Calculated properties

We ran ωB97X-D3(BJ) on gaseous GeH3Cl⁺ (doublet, cation of: chlorogermane) and found that its widest H–Ge–H angle is 126 deg.